monoclinic yttrium zinc telluride (Y3ZnTe) [C2/m, no. 12] was studied in r2SCAN+rVV10, where its intraband plasma frequency equals 2.02 eV, its r.m.s. Fermi speed equals 2.80 ×10⁵ m/s, its ρλ equals 36.3 ×10⁻¹⁶ Ω m², its lowest Drude plasma frequency equals 0.99 eV, its ω_p,max equals 3.17 eV and its ρ_0λ along the best axis equals 15.7 ×10⁻¹⁶ Ω m².

Within DFT (r2SCAN), orthorhombic SrAlO(BO3) [Pccn, no. 56] is found to have an enthalpy of formation of -3.13 eV/atom.

Within hybrid DFT (HSE06), rhombohedral cadmium manganese titanium oxide (CdMn2TiO6) [R3, no. 146] is found to have a calculated bandgap energy of 1.86 eV.

Within DFT (r2SCAN), monoclinic francium platinum oxide (Fr2Pt3O8) [C2/m, no. 12] is found to have a nearest-neighbour bond length d(Pt–O) of 1.97 Å and a nearest-neighbour bond length d(Fr–O) of 2.90 Å.

Ba3Sr3PuO8 [R-3m] was studied in DFT (r2SCAN), where its basal-plane hole effective mass equals 29 mₑ and its hole eff. mass (c direction) equals 6.2 mₑ.

Pd7PtAg4 [P-1] was studied in DFT (r2SCAN), where its DOS(E_F) (with SOC) equals 0.91 per eV per atom.

hexagonal Zr3RhIrAuZn3 [P-6, no. 174] was studied in DFT (r2SCAN), where its zirconium 4d occupation number per atom equals 3.2, its band center ε_4d − E_F of occupied Zr states equals -2.41 eV, its rhodium 4d occupation number per atom equals 8.4, its band center ε_4d − E_F of occupied Rh states equals -2.87 eV, its iridium 5d occupation number per atom equals 8.1 and its band center ε_5d − E_F of occupied Ir states equals -3.16 eV.

Within GW (G₀W₀@r2SCAN), monoclinic selenium monosulfide (SeS) [C2, no. 5] is found to have a calculated direct gap E_g^dir of 2.77 eV, a quasiparticle residue at the top of the valence band of 0.74, a Z_CBM of 0.76, a calculated band gap including spin-orbit coupling of 2.50 eV and a calculated E_g^dir (with SOC) of 2.76 eV.

Within DFT (r2SCAN), rhombohedral lanthanum plutonium nitride (LaPuN2) [R-3m, no. 166] is found to have an absolute local spin moment on Pu including SOC of 3.85 μB and an absolute local spin moment on N including SOC of 0.15 μB.

V12ZnSn3 [Pmmm] was studied in DFT (r2SCAN), where its tin 5p occupation number per atom equals 3.3 and its band center ε_5p − E_F of occupied Sn states equals -3.46 eV.

rhombohedral LaNiPt2Al4 intermetallic [R-3m, no. 166] was studied in DFT (r2SCAN) (remark: metallic, and in good metals electrons carry most of the heat), where its K/G equals 2.66, its compressional wave velocity equals 4.50 km/s, its transverse elastic wave velocity v_t equals 2.25 km/s, its mean sound velocity v_m equals 2.53 km/s, its Θ_D equals 290 K and its minimum lattice thermal conductivity equals 0.74 W m⁻¹ K⁻¹.

triclinic EuVO2(SeO3)2 [P-1, no. 2] was studied in DFT (r2SCAN), where its selenium 4p occupation number per atom equals 2.1, its DOS-weighted average of E − E_VBM over occupied Se 4p states equals -4.76 eV, its oxygen 2p occupation number per atom equals 4.8 and its DOS-weighted average of E − E_VBM over occupied O 2p states equals -2.60 eV.